DFT results

Task: estimate the r²SCAN result for V2RhIr9 (space group P4/mmm).
Answer: V 3d orbital occupancy per atom 3.8, occupied V 3d band center relative to the Fermi level -2.62 eV, Rh 4d orbital occupancy per atom 8.2, occupied Rh 4d band center relative to the Fermi level -3.24 eV, Ir 5d orbital occupancy per atom 7.8 and occupied Ir 5d band center relative to the Fermi level -3.77 eV

Q: What does r²SCAN give for KTi₅Se₈ (space group C2/m, #12)?
A: The K 3p orbital occupancy per atom is 6.0, the occupied K 3p band center relative to the Fermi level is -15.15 eV, the Ti 3d orbital occupancy per atom is 2.8, the occupied Ti 3d band center relative to the Fermi level is -2.58 eV, the Se 4p orbital occupancy per atom is 4.7 and the occupied Se 4p band center relative to the Fermi level is -3.67 eV.

Task: estimate the r²SCAN result for ZrRhZn₄ (space group F4̄3m, #216).
Answer: Zr 4d orbital occupancy per atom 3.6, occupied Zr 4d band center relative to the Fermi level -2.76 eV, Rh 4d orbital occupancy per atom 8.6, occupied Rh 4d band center relative to the Fermi level -2.92 eV, Zn 3d orbital occupancy per atom 9.9 and occupied Zn 3d band center relative to the Fermi level -8.28 eV

Q: What does r²SCAN give for Sr₂GeSi (space group P2₁/m, #11)?
A: The Ge 4s orbital occupancy per atom is 1.6, the occupied Ge 4s band center relative to the Fermi level is -8.64 eV, the Ge 4p orbital occupancy per atom is 3.6, the occupied Ge 4p band center relative to the Fermi level is -2.53 eV, the Si 3p orbital occupancy per atom is 3.5 and the occupied Si 3p band center relative to the Fermi level is -2.42 eV.

Q: What does r²SCAN give for Ba₃In₂Ga₃ (space group P6₃/mmc, #194)?
A: The Ba 5p orbital occupancy per atom is 5.9, the occupied Ba 5p band center relative to the Fermi level is -14.44 eV, the In 5s orbital occupancy per atom is 1.3, the occupied In 5s band center relative to the Fermi level is -5.26 eV, the In 5p orbital occupancy per atom is 2.6 and the occupied In 5p band center relative to the Fermi level is -2.17 eV.

Task: estimate the r²SCAN result for BaPdPtGa (space group R3m, #160).
Answer: Ba 5p orbital occupancy per atom 6.0, occupied Ba 5p band center relative to the Fermi level -13.69 eV, Pd 4d orbital occupancy per atom 9.4, occupied Pd 4d band center relative to the Fermi level -2.98 eV, Pt 5d orbital occupancy per atom 9.2 and occupied Pt 5d band center relative to the Fermi level -3.14 eV

Q: What does r²SCAN give for La₃Pt₇Au₂ (space group R3̄m, #166)?
A: The La 5d orbital occupancy per atom is 2.1, the occupied La 5d band center relative to the Fermi level is -3.38 eV, the La 4f orbital occupancy per atom is 0.2, the occupied La 4f band center relative to the Fermi level is -2.54 eV, the Pt 5d orbital occupancy per atom is 9.0 and the occupied Pt 5d band center relative to the Fermi level is -3.32 eV.

Task: estimate the r²SCAN result for La₆Pt₁₃Al₄ (space group Im3̄m, #229).
Answer: La 5d orbital occupancy per atom 2.1, occupied La 5d band center relative to the Fermi level -3.42 eV, La 4f orbital occupancy per atom 0.2, occupied La 4f band center relative to the Fermi level -3.06 eV, Pt 5d orbital occupancy per atom 8.9 and occupied Pt 5d band center relative to the Fermi level -3.75 eV

Task: estimate the r²SCAN result for ScCoNiIn (space group F-43m).
Answer: Sc 3d orbital occupancy per atom 2.0, occupied Sc 3d band center relative to the Fermi level -2.11 eV, Co 3d orbital occupancy per atom 7.8, occupied Co 3d band center relative to the Fermi level -2.06 eV, Ni 3d orbital occupancy per atom 8.9 and occupied Ni 3d band center relative to the Fermi level -1.89 eV

Task: estimate the r²SCAN result for Y₅Pd₂Sb (space group I4/mcm, #140).
Answer: Sb 5p orbital occupancy per atom 3.9 and occupied Sb 5p band center relative to the Fermi level -3.20 eV

Task: estimate the r²SCAN result for Sc3Zr2Si3 (space group P63/mcm).
Answer: Sc 3d orbital occupancy per atom 1.8, occupied Sc 3d band center relative to the Fermi level -1.32 eV, Zr 4d orbital occupancy per atom 3.2, occupied Zr 4d band center relative to the Fermi level -1.98 eV, Si 3p orbital occupancy per atom 3.2 and occupied Si 3p band center relative to the Fermi level -2.44 eV

Q: What does r²SCAN give for ZnAsF₅ (space group C2/c, #15)?
A: The Zn 3d orbital occupancy per atom is 9.9, the normalized first moment of the occupied Zn 3d projected density of states about the VBM is -3.45 eV, the As 4s orbital occupancy per atom is 1.6, the normalized first moment of the occupied As 4s projected density of states about the VBM is -6.46 eV, the As 4p orbital occupancy per atom is 1.3 and the normalized first moment of the occupied As 4p projected density of states about the VBM is -4.33 eV.